We ran PET-MAD-S 1.6 (machine-learned potential) on CsSnICl2 (space group P4/mmm) and found that its volume is 38.9 Å³/atom.
When Mo2As2O (space group R-3m) is calculated with LDA, the volume is 19.1 Å³/atom.
We ran LDA on Al2AsSb (space group R3m) and found that its volume is 25.6 Å³/atom.
We ran AM05 on PtPdTe4 (space group P2/m) and found that its volume is 24.6 Å³/atom.
When MoSTe (space group P63mc) is calculated with PBE+D3(BJ), the volume is 20.3 Å³/atom.
When SnCdSeS (space group R-3m) (2 + 2 superlattice) is calculated with PET-OMat-S (machine-learned potential), the volume is 24.4 Å³/atom.
When CaCoO2 (space group P4/mmm) is calculated with GGA-PBE, the volume is 11.8 Å³/atom.
When Hf4CN3 (space group C2/m) is calculated with GGA-PBE, the volume is 12.1 Å³/atom.